Crystal; System; Functional; Remark; Initial-state O 1s binding energy relative to the average for oxygen in the defect-free film [eV]; Initial-state ΔBE(O 1s) vs. the same atom without the defect [eV]
amorphous In-Zn oxide (In:Zn = 1:2); "O atom (bonded to 2 In and 2 Zn; 3.61 Å from the defect) at an O vacancy (charge 0; the missing O was bonded to 2 In and 2 Zn; nearest metals Zn at 1.7 Å, In at 2.1 Å, In at 2.1 Å, Zn at 2.7 Å and Zn at 3.3 Å)"; r²SCAN; "not checked against measurements; a learned potential made the glass; it may ionize in a larger cell; with the core hole its sign may differ"; -0.08; -0.08
indium zinc oxide (amorphous, 2 In per 1 Zn); "O atom (bonded to 3 In; 2.59 Å from the defect) at an O vacancy holding two H (charge 0; as two H on metals; the missing O was bonded to 4 In; nearest metals In at 1.7 Å, In at 2.4 Å, In at 2.4 Å, In at 2.8 Å and Zn at 3.7 Å)"; r²SCAN; "not checked against measurements; a learned potential made the glass; includes a lasting rearrangement of the glass; with the core hole its sign may differ"; 0.10; 0.38
amorphous indium gallium zinc oxide with an atomic ratio of In:Ga:Zn = 1:3:6; "O atom (bonded to 2 Ga and 2 Zn; 2.59 Å from the defect) at an O vacancy holding one H (charge -1; as H on metal; the missing O was bonded to 1 Ga and 3 Zn; nearest metals Zn at 1.7 Å, Ga at 1.8 Å, Zn at 2.1 Å, Zn at 2.1 Å and Ga at 3.4 Å)"; r²SCAN; "not checked against measurements; a learned potential made the glass; it may ionize in a larger cell; metals trap two of the electrons, and in HSE06 such forms are almost never as stable as charge +1; without the cell's charged background, about 0.2 eV higher per unit of positive charge; with the core hole its sign may differ"; 0.02; 0.07
amorphous indium gallium zinc oxide with an atomic ratio of In:Ga:Zn = 2:1:2; "O atom (bonded to 1 In, 1 Ga and 1 Zn; 3.19 Å from the defect) at an O vacancy holding two H (charge +2; as one H on metal and a hydroxyl; the missing O was bonded to 1 In, 1 Ga and 1 Zn; nearest metals Ga at 1.7 Å, In at 2.3 Å, Zn at 2.4 Å, In at 3.3 Å and Zn at 3.4 Å)"; r²SCAN; "not checked against measurements; a learned potential made the glass; without the cell's charged background, about 0.2 eV higher per unit of positive charge; with the core hole its sign may differ"; 0.00; 0.14
indium gallium oxide (amorphous, 1 In per 5 Ga); "O atom (bonded to 1 In and 3 Ga; to 3 Ga without the defect; 2.93 Å from the defect) at an O vacancy holding two H (charge 0; as two H on metals; the missing O was bonded to 3 Ga; nearest metals Ga at 1.9 Å, Ga at 1.9 Å, Ga at 2.1 Å, Ga at 3.1 Å and Ga at 3.6 Å)"; r²SCAN; "not checked against measurements; a learned potential made the glass; with the core hole its sign may differ"; 0.22; 0.14
amorphous In-Ga oxide (In:Ga = 1:1); "O atom (bonded to 4 In; to 3 In without the defect; 2.80 Å from the defect) at an O vacancy holding one H (charge +1; as H on metal; the missing O was bonded to 3 In and 1 Ga; nearest metals In at 2.5 Å, In at 2.5 Å, In at 2.7 Å, Ga at 2.7 Å and In at 3.0 Å)"; r²SCAN; "not checked against measurements; a learned potential made the glass; includes a lasting rearrangement of the glass; without the cell's charged background, about 0.2 eV higher per unit of positive charge; with the core hole its sign may differ"; 0.22; 0.66
amorphous indium gallium zinc oxide with an atomic ratio of In:Ga:Zn = 1:2:1; "O atom (bonded to 2 Ga and 1 Zn; 3.93 Å from the defect) at interstitial H (charge -1; as a hydroxyl; nearest metals Zn at 2.5 Å, Zn at 2.5 Å, Ga at 2.6 Å, Ga at 2.6 Å and Ga at 2.9 Å)"; r²SCAN; "not checked against measurements; a learned potential made the glass; metals trap two of the electrons, and in HSE06 such forms are almost never as stable as charge +1; includes a lasting rearrangement of the glass; without the cell's charged background, about 0.2 eV higher per unit of positive charge; with the core hole its sign may differ"; -0.01; 0.10
gallium zinc oxide (amorphous, 1 Ga per 5 Zn); "O atom (bonded to 4 Zn; 2.98 Å from the defect) at an O vacancy (charge 0; the missing O was bonded to 4 Zn; nearest metals Zn at 1.5 Å, Zn at 1.5 Å, Zn at 1.9 Å, Zn at 2.4 Å and Zn at 3.4 Å)"; r²SCAN; "not checked against measurements; a learned potential made the glass; with the core hole its sign may differ"; -0.15; 0.11
gallium zinc oxide (amorphous, 2 Ga per 1 Zn); "O atom (bonded to 2 Ga and 2 Zn; 2.57 Å from the defect) at an O vacancy (charge 0; the missing O was bonded to 2 Ga and 1 Zn; nearest metals Zn at 1.3 Å, Ga at 1.6 Å, Ga at 2.8 Å, Ga at 3.2 Å and Ga at 3.5 Å)"; r²SCAN; "not checked against measurements; a learned potential made the glass; includes a lasting rearrangement of the glass; with the core hole its sign may differ"; 1.07; 0.05
amorphous indium gallium zinc oxide with an atomic ratio of In:Ga:Zn = 2:1:3; "O atom (bonded to 1 In, 1 Ga and 2 Zn; 3.43 Å from the defect) at an O vacancy (charge 0; the missing O was bonded to 2 In and 1 Zn; nearest metals In at 1.7 Å, In at 2.2 Å, Zn at 2.4 Å, In at 3.0 Å and In at 3.1 Å)"; r²SCAN; "not checked against measurements; a learned potential made the glass; with the core hole its sign may differ"; 0.41; 0.02
non-crystalline Ga2O3; "O atom (bonded to 3 Ga; 3.26 Å from the defect) at interstitial H (charge -1; as a hydroxyl; nearest metals Ga at 2.4 Å, Ga at 2.5 Å, Ga at 2.7 Å, Ga at 3.3 Å and Ga at 3.3 Å)"; r²SCAN; "not checked against measurements; a learned potential made the glass; metals trap two of the electrons; includes a lasting rearrangement of the glass; without the cell's charged background, about 0.2 eV higher per unit of positive charge; with the core hole its sign may differ"; -0.03; 0.10
gallium zinc oxide (amorphous, 1 Ga per 1 Zn); "O atom (bonded to 1 Ga and 3 Zn; 2.72 Å from the defect) at an O vacancy holding two H (charge 0; as two H on metals; the missing O was bonded to 2 Ga and 1 Zn; nearest metals Ga at 1.7 Å, Ga at 2.0 Å, Zn at 2.4 Å, Zn at 3.0 Å and Zn at 3.3 Å)"; r²SCAN; "not checked against measurements; a learned potential made the glass; with the core hole its sign may differ"; 0.35; -0.04